First-principles data

FeOF (iron(III) oxyfluoride) in P2_1/c, no. 14
functional: DFT-HSE06
magnitude of the largest Fe magnetic moment within atomic spheres: 3.86 Bohr magnetons
measured: FeOF (P42/mnm): ordered moment 4.8 μB (for Fe, 4.2 K)

Mg2Co3Sb in R-3m, no. 166
functional: DFT-r2SCAN
Co 3d contribution to N(EF) in states per eV per Co atom: 0.59
Sb 5s contribution to N(EF) in states per eV per Sb atom: 0.019
Sb 5p contribution to N(EF) in states per eV per Sb atom: 0.26